compound; symmetry; method; remark; result
monoclinic S3V; P21/m; r²SCAN+rVV10; -; net magnetic moment μ 0.0 μB/atom
Tb3Cr3Te4; R-3m; r2SCAN; "4f moments left out; the magnetic order is undecided"; "maximum on-site magnetic moment 3.60 μB; saturation magnetic polarisation Js 0.00 T; absolute value of the spin polarization at EF 0.00 %"
monoclinic AlBeInN4Si; Pc; HSE06; -; "calculated Eg (direct) 4.56 eV; volumetric mass density 4.72 g/cc; energy above the lowest-energy combination of other phases 75 meV atom⁻¹"
Mo8O21; Pc; r²SCAN+U; -; "maximum on-site magnetic moment 0.93 μB; saturation magnetic polarisation Js 0.00 T; energy of the lowest non-ferromagnetic order relative to the ferromagnetic state -4 meV per magnetic atom"
CaMn2As2; P-3m1; r2SCAN; -; calculated bandgap energy 0.4 eV
orthorhombic Cr3FeO8(111) slab; Cmmm; r2SCAN; -; γ_surf 0.9 J/m2
monoclinic BIn; C2/m; r2SCAN; -; volume 18 Å³ per atom
orthorhombic Ag2F4Ni(010) slab; Pbam; r2SCAN; -; γ_surf 0.5 J/m2